Calculated properties

the gas-phase dissociation BeBr⁺ → Be⁺ + Br | ωB97M-V//ωB97X-D3(BJ) (remark: not checked against measurements) | energy change on dissociation at 0 K 3.69 eV
the gas-phase dissociation TiF4(OMe2)⁺ (in loosely held pieces) → TiF4⁺ + Me2O | ωB97M-V//ωB97X-D3(BJ) (remark: not checked against measurements) | energy change on dissociation at 0 K 4.86 eV